DFT-r2SCAN run on W6Mo intermetallic (No. 148), (40-41) surface finished: surface energy = 3.8 J/m2
DFT-r2SCAN run on AgCu2PS4(001) slab (No. 121) (remark: may be polar) finished: surface energy = 0.8 J/m2
r2SCAN+rVV10 run on Th2PtAs2 (P63/mmc), (10-13) surface finished: surface energy = 1.4 J/m2
r2SCAN+U run on MgMnP2O7(110) slab (No. 5) finished: surface energy = 0.6 J/m2